Calculated properties

* GaP (F-43m), 30° Shockley partial, Burgers vector 1/6⟨112⟩, line along ⟨110⟩, glide plane (111), core structure: glide set, with its core atoms paired along the line, dipole array with cores 19 Å apart: DFT-r2SCAN (remark: not checked against measurements) minimum Ga-P bond length in the P core 2.31 angstrom, longest Ga–P bond length in the P dislocation core 2.46 angstrom, length of the P-P bond at the P dislocation core 2.26 angstrom